First-principles data

bare Ru(0001) versus methylated amorphous SiO2 (a model of SiOCH), with 2.8 Si-CH3 and 1.4 OH per nm², initial uptake of tricarbonyl(trimethylenemethane)ruthenium after the inhibitor 3-hexyne (100 Pa; a layer with a one-molecule gap in each cell wherever it stays), precursor at 10 Pa by transition-state theory on rev-vdW-DF2//r²SCAN+rVV10 (no better than guessing on published processes) (remark: this method missed its lab check on sticking probabilities; first steps on ideal surfaces, not a film's selectivity; one patch of a glass that a learned potential made; the limits are for a further step that takes 1 s or no time; the slab may have a lower form; this approach missed its lab check on selectivity; uptake on Ru(0001) is rough; uptake on SiOCH may be too low) -> log10 uptake-rate ratio, Ru(0001) over SiOCH, at 250 °C (lower bound) -3.8, log10 uptake-rate ratio, Ru(0001) over SiOCH, at 350 °C (lower bound) -3.3, upper limit of log10(R_Ru(0001)/R_SiOCH) for uptake at 250 °C -1.4, upper limit of log10(R_Ru(0001)/R_SiOCH) for uptake at 350 °C 0.9